Simulation summary

Q: What does PBEsol give for PtCo3Al (Imm2, no. 44) (same cell size and shape as PtCu3Al)?
A: The average DOS within approximately ±0.2 eV of the Fermi level is 0.934 states/eV per atom, the spin polarization P close to the Fermi level is -59.74 %, the polycrystalline shear modulus in the Voigt-Reuss-Hill approximation is 70.97 GPa, the VRH Young's modulus is 186.0 GPa, the largest atomic spin magnetic moment is 1.751 μB and the Poisson's ratio (Voigt–Reuss–Hill average) is 0.310.

Task: estimate the r²SCAN result for Pt5NiCu4 (P4/mmm, no. 123).
Answer: average DOS within approximately ±0.2 eV of the Fermi level 0.759 states/eV per atom, spin polarization P close to the Fermi level -24.82 % and largest atomic spin magnetic moment 1.051 μB

Task: estimate the WC result for In2GaP2As (Immm, no. 71) (pressure: 20 GPa).
Answer: average DOS within approximately ±0.2 eV of the Fermi level 0.443 states/eV per atom

Q: What does rSCAN give for SrCaAu2Ga2 (P-3m1, no. 164) (-2% [0001] uniaxial strain) (remark: doubtful: the k-mesh, or the interpolation on it, may be too coarse)?
A: The average DOS within approximately ±0.2 eV of the Fermi level is 0.526 states/eV per atom.

Task: estimate the LDA result for Sc2Cr2CSi2 (C2/m, no. 12) (pressure: 8 GPa).
Answer: average DOS within approximately ±0.2 eV of the Fermi level 0.380 states/eV per atom

Task: estimate the r²SCAN result for Rh3Pt5 (I-4m2, no. 119).
Answer: average DOS within approximately ±0.2 eV of the Fermi level 1.736 states/eV per atom

Q: What does PBEsol give for SrMg5 (P6/mmm)?
A: The average DOS within approximately ±0.2 eV of the Fermi level is 0.566 states/eV per atom.

Q: What does PBEsol give for Nb2Co4Pt3 (P-3m1, no. 164)?
A: The average DOS within approximately ±0.2 eV of the Fermi level is 1.307 states/eV per atom, the spin polarization P close to the Fermi level is -45.06 %, the largest atomic spin magnetic moment is 1.320 μB, the magneto-crystalline anisotropy energy per atom (positive values indicate an easy axis) is -0.249 meV per atom, the magnetocrystalline anisotropy energy density (positive for an easy axis) is -2.983 MJ/m³ and the orbital magnetic moment μ_L of the most magnetic species is 0.024 μB.

Task: estimate the PBEsol result for PdAg2CuSn2 (Immm, no. 71).
Answer: average DOS within approximately ±0.2 eV of the Fermi level 0.364 states/eV per atom

Task: estimate the revTPSS result for LaLuRu2O6 (R3).
Answer: average DOS within approximately ±0.2 eV of the Fermi level 0.492 states/eV per atom, spin polarization P close to the Fermi level -95.36 % and largest atomic spin magnetic moment 0.817 μB

Task: estimate the MVS result for MgGa3 (Pm-3m, no. 221).
Answer: average DOS within approximately ±0.2 eV of the Fermi level 0.313 states/eV per atom

Task: estimate the r²SCAN result for Fe5Pt4Ni (P4/mmm, no. 123).
Answer: average DOS within approximately ±0.2 eV of the Fermi level 0.657 states/eV per atom, spin polarization P close to the Fermi level -58.55 %, polycrystalline shear modulus in the Voigt-Reuss-Hill approximation 87.03 GPa, VRH Young's modulus 230.0 GPa, C11 386.9 GPa and C12 100.6 GPa

Task: estimate the PBEsol result for Co3Bi (I4/mmm, no. 139).
Answer: average DOS within approximately ±0.2 eV of the Fermi level 1.072 states/eV per atom, average Fermi velocity 2.203 10⁵ m/s, spin polarization P close to the Fermi level -43.85 %, polycrystalline shear modulus in the Voigt-Reuss-Hill approximation 60.97 GPa, VRH Young's modulus 163.9 GPa and C11 246.2 GPa

Task: estimate the r2SCAN+D3(BJ) result for Ti2ReSSe5 (Cm, no. 8) (same cell size and shape as Mo2ReSSe5).
Answer: average DOS within approximately ±0.2 eV of the Fermi level 0.709 states/eV per atom

Q: What does rev-vdW-DF2 give for PtMoS4 (C2/m, no. 12)?
A: The average DOS within approximately ±0.2 eV of the Fermi level is 0.530 states/eV per atom, the polycrystalline shear modulus in the Voigt-Reuss-Hill approximation is 32.30 GPa, the VRH Young's modulus is 80.77 GPa and the Poisson's ratio (Voigt–Reuss–Hill average) is 0.250.

Q: What does r²SCAN give for Ta2VWC3 (Cm, no. 8)?
A: The average DOS within approximately ±0.2 eV of the Fermi level is 0.337 states/eV per atom.

Task: estimate the HSE06 result for Ca2Zn4AlGa3 (C222).
Answer: average DOS within approximately ±0.2 eV of the Fermi level 0.281 states/eV per atom

Q: What does r²SCAN give for Ga5N2P2Sb (I-4m2, no. 119) (remark: doubtful)?
A: The average DOS within approximately ±0.2 eV of the Fermi level is 0.130 states/eV per atom.

Task: estimate the r²SCAN result for MgAu2Al (Fm-3m, no. 225).
Answer: average DOS within approximately ±0.2 eV of the Fermi level 0.245 states/eV per atom, polycrystalline shear modulus in the Voigt-Reuss-Hill approximation 30.90 GPa, VRH Young's modulus 85.18 GPa, C11 135.1 GPa, C12 107.3 GPa and C44 52.37 GPa

Q: What does HSE06 give for Pt5GaAs (P4/mmm)?
A: The average DOS within approximately ±0.2 eV of the Fermi level is 0.101 states/eV per atom.

Q: What does PBEsol give for Nb4Mo3Ru (Pmmm) (+2% biaxial strain in the (001) plane)?
A: The average DOS within approximately ±0.2 eV of the Fermi level is 0.611 states/eV per atom, the ΔE vs. the undeformed cell is 13.62 meV per atom and the mean in-plane stress σ_∥ (positive = tensile) is 6.581 GPa.

Task: estimate the LDA result for Ta5Co (P4/mmm, no. 123).
Answer: average DOS within approximately ±0.2 eV of the Fermi level 0.999 states/eV per atom

Task: estimate the HISS result for CoNi4Cu3 (P2/m, no. 10) ((001) in-plane biaxial strain of +2%) (remark: doubtful: the cells may be in different spin or electronic states, so their differences needn't come from the stated change).
Answer: average DOS within approximately ±0.2 eV of the Fermi level 0.224 states/eV per atom, spin polarization P close to the Fermi level -4.90 %, largest atomic spin magnetic moment 2.177 μB, ΔE vs. the undeformed cell -1.150 meV per atom and mean in-plane stress σ_∥ (positive = tensile) 2.643 GPa

Task: estimate the LDA result for IrPt2PdSi4 (Pm, no. 6).
Answer: average DOS within approximately ±0.2 eV of the Fermi level 0.238 states/eV per atom

Q: What does HSE06+D3(BJ) give for Sn3S2Te4 (P3m1, no. 156) (uniaxial [11-20] strain of +4.5%, laterally clamped)?
A: The average DOS within approximately ±0.2 eV of the Fermi level is 0.129 states/eV per atom.

Task: estimate the AM05 result for LuScNi2Ga4 (Amm2, no. 38).
Answer: average DOS within approximately ±0.2 eV of the Fermi level 0.378 states/eV per atom

Task: estimate the TPSS result for C40 vanadium disilicide (+2% [0001] uniaxial strain).
Answer: average DOS within approximately ±0.2 eV of the Fermi level 0.610 states/eV per atom

Task: estimate the LDA result for TiFe2Al (P4/mmm) (-2.25% biaxial strain in the (100) plane).
Answer: average DOS within approximately ±0.2 eV of the Fermi level 1.160 states/eV per atom, average Fermi velocity 2.102 10⁵ m/s, largest atomic spin magnetic moment 0.000 μB, ΔE vs. the undeformed cell 15.64 meV per atom and mean in-plane stress σ_∥ (positive = tensile) -9.752 GPa

Q: What does PBEsol give for SrHg2Ga2 (P4/nmm, no. 129) (remark: doubtful)?
A: The average DOS within approximately ±0.2 eV of the Fermi level is 0.342 states/eV per atom.

Q: What does LDA give for VOH3 (Aem2, no. 39)?
A: The average DOS within approximately ±0.2 eV of the Fermi level is 0.242 states/eV per atom, the spin polarization P close to the Fermi level is 95.30 % and the largest atomic spin magnetic moment is 1.770 μB.

Q: What does r2SCAN-L give for HfW2N (P4/nmm, no. 129)?
A: The average DOS within approximately ±0.2 eV of the Fermi level is 0.468 states/eV per atom.

Q: What does r²SCAN give for Co2IrNi3Ga2 (P-4m2) (+1.5% biaxial strain in the (001) plane)?
A: The average DOS within approximately ±0.2 eV of the Fermi level is 0.604 states/eV per atom, the spin polarization P close to the Fermi level is -51.78 %, the largest atomic spin magnetic moment is 1.809 μB, the ΔE vs. the undeformed cell is 2.802 meV per atom and the mean in-plane stress σ_∥ (positive = tensile) is 2.446 GPa.